{"compound": "Al2SiTe6", "space_group": "C2/c, No. 15", "method": "r2SCAN+rVV10", "3p-projected electron count per Al site in the occupied bands": 1.8, "3p-projected electron count per Si site in the occupied bands": 2.5, "5s-projected electron count per Te site in the occupied bands": 1.8, "centroid of the occupied Te 5s PDOS (E_VBM = 0) [eV]": -10.74, "5p-projected electron count per Te site in the occupied bands": 4.2, "centroid of the occupied Te 5p PDOS (E_VBM = 0) [eV]": -2.34}
{"compound": "Ta3As", "space_group": "I-4, No. 82", "method": "DFT (r2SCAN)", "5d-projected electron count per Ta site in the occupied bands": 4.1, "E_F-referenced center of mass of the occupied Ta 5d partial DOS [eV]": -2.52, "4s-projected electron count per As site in the occupied bands": 1.4, "E_F-referenced center of mass of the occupied As 4s partial DOS [eV]": -13.13, "4p-projected electron count per As site in the occupied bands": 3.6, "E_F-referenced center of mass of the occupied As 4p partial DOS [eV]": -5.44}